First-principles data

crystal	space group	functional	result
ScAgGe2	P4/mmm, No. 123	r2SCAN	mean Bader charge (Sc) 1.51 e; mean Bader charge (Ag) -0.32 e; mean Bader charge (Ge) -0.59 e
BaEu2F8	C2/m, No. 12	r2SCAN	mean Bader charge (Ba) 1.76 e; mean Bader charge (Eu) 2.32 e; mean Bader charge (F) -0.80 e
MgRhAuZn	Pmmm, No. 47	r2SCAN	mean Bader charge (Mg) 1.62 e; mean Bader charge (Rh) -0.84 e; mean Bader charge (Au) -1.09 e; mean Bader charge (Zn) 0.32 e
C8H18O4S4	C2/c, No. 15	r²SCAN+rVV10	mean Bader charge (C) -0.04 e; mean Bader charge (H) 0.04 e; mean Bader charge (O) -1.34 e; mean Bader charge (S) 1.23 e
TlAg3HfS4	P-43m, No. 215	r²SCAN+rVV10	mean Bader charge (Tl) 0.68 e; mean Bader charge (Ag) 0.36 e; mean Bader charge (Hf) 2.01 e; mean Bader charge (S) -0.94 e
VNi4Pt4	P1, No. 1	r2SCAN	mean Bader charge (V) 1.36 e; mean Bader charge (Ni) 0.23 e; mean Bader charge (Pt) -0.58 e
Ca2FeSbO6	P21/c, No. 14	r²SCAN+U	mean Bader charge (Ca) 1.61 e; mean Bader charge (Fe) 1.96 e; mean Bader charge (Sb) 3.04 e; mean Bader charge (O) -1.37 e
Rh2S3	R-3	r2SCAN	mean Bader charge (Rh) 0.62 e; mean Bader charge (S) -0.41 e
HgCrF5	C2/c, No. 15	r²SCAN+U	mean Bader charge (Hg) 1.42 e; mean Bader charge (Cr) 2.09 e; mean Bader charge (F) -0.70 e
C7H10CuF6NS2	C2/c, No. 15	r²SCAN+rVV10	mean Bader charge (N) -1.27 e; mean Bader charge (H) 0.04 e; mean Bader charge (Cu) 0.74 e; mean Bader charge (C) 0.61 e; mean Bader charge (S) -0.03 e; mean Bader charge (F) -0.68 e
Y4Pd3Zn	Pmm2, No. 25	r2SCAN	mean Bader charge (Y) 1.61 e; mean Bader charge (Pd) -1.73 e; mean Bader charge (Zn) -1.25 e
SrNi5P2	Immm, No. 71	r2SCAN	mean Bader charge (Sr) 1.34 e; mean Bader charge (Ni) -0.02 e; mean Bader charge (P) -0.61 e
Ag2ScTe3	P21/m, No. 11	r²SCAN+rVV10	mean Bader charge (Ag) -0.01 e; mean Bader charge (Sc) 1.63 e; mean Bader charge (Te) -0.53 e
C12H10O12Pb3	C2/c, No. 15	r²SCAN+rVV10	mean Bader charge (Pb) 1.49 e; mean Bader charge (H) 0.06 e; mean Bader charge (C) 0.85 e; mean Bader charge (O) -1.27 e
Ca3Au9Sb2	Immm, No. 71	r2SCAN	mean Bader charge (Ca) 1.50 e; mean Bader charge (Au) -0.57 e; mean Bader charge (Sb) 0.30 e
V3Sb2S6	P63/mcm, No. 193	r2SCAN	mean Bader charge (V) 1.45 e; mean Bader charge (Sb) 0.50 e; mean Bader charge (S) -0.89 e
Ra2YbSnO6	Fm-3m, No. 225	r2SCAN	mean Bader charge (Ra) 1.62 e; mean Bader charge (Yb) 2.21 e; mean Bader charge (Sn) 2.53 e; mean Bader charge (O) -1.33 e
Y4PtAl	F-43m, No. 216	r2SCAN	mean Bader charge (Y) 1.19 e; mean Bader charge (Pt) -2.87 e; mean Bader charge (Al) -1.68 e
KSnAsTe3	P21/m, No. 11	r²SCAN+rVV10	mean Bader charge (K) 0.80 e; mean Bader charge (Sn) 0.46 e; mean Bader charge (As) 0.30 e; mean Bader charge (Te) -0.52 e
PdSiTe4	C2/m, No. 12	r²SCAN+rVV10	mean Bader charge (Pd) -0.14 e; mean Bader charge (Si) 0.75 e; mean Bader charge (Te) -0.15 e
BaAgIrF6	P312	r2SCAN	mean Bader charge (Ag) 0.78 e; mean Bader charge (Ba) 1.77 e; mean Bader charge (Ir) 1.73 e; mean Bader charge (F) -0.71 e
antiperovskite Sr3PbO	-	r²SCAN+rVV10	mean Bader charge (Sr) 1.33 e; mean Bader charge (Pb) -2.44 e; mean Bader charge (O) -1.56 e
KNa2InCl4	P2/m, No. 10	r²SCAN+rVV10	mean Bader charge (K) 0.85 e; mean Bader charge (Na) 0.88 e; mean Bader charge (In) 0.76 e; mean Bader charge (Cl) -0.84 e
BiSb3Te6	R-3m	r²SCAN+rVV10	mean Bader charge (Bi) 0.76 e; mean Bader charge (Sb) 0.60 e; mean Bader charge (Te) -0.43 e
Sr3Mg3Ag2	Pnma	r2SCAN	mean Bader charge (Sr) 1.24 e; mean Bader charge (Mg) 0.40 e; mean Bader charge (Ag) -2.45 e
LaRhIr2B2	Cmmm, No. 65	r2SCAN	mean Bader charge (La) 1.55 e; mean Bader charge (Rh) -0.32 e; mean Bader charge (Ir) -0.57 e; mean Bader charge (B) -0.04 e
Fr5AgO2Se	P4/mmm, No. 123	r²SCAN+rVV10	mean Bader charge (Fr) 0.77 e; mean Bader charge (Ag) 0.21 e; mean Bader charge (O) -1.30 e; mean Bader charge (Se) -1.45 e
Cs2PbZrO4	Pmmn	r2SCAN	mean Bader charge (Cs) 0.82 e; mean Bader charge (Pb) 1.27 e; mean Bader charge (Zr) 2.44 e; mean Bader charge (O) -1.34 e
Y6SbP3S2	C2/m, No. 12	r2SCAN	mean Bader charge (Y) 1.81 e; mean Bader charge (Sb) -1.73 e; mean Bader charge (P) -1.99 e; mean Bader charge (S) -1.56 e
HfWMn	Imma, No. 74	r2SCAN	mean Bader charge (Hf) 1.40 e; mean Bader charge (W) -1.02 e; mean Bader charge (Mn) -0.38 e
La3BiO4Se3	Amm2, No. 38	r2SCAN	mean Bader charge (La) 2.06 e; mean Bader charge (Bi) 1.81 e; mean Bader charge (O) -1.33 e; mean Bader charge (Se) -0.88 e
Fe2PS3	Pm, No. 6	r2SCAN	mean Bader charge (Fe) 0.73 e; mean Bader charge (P) 0.04 e; mean Bader charge (S) -0.50 e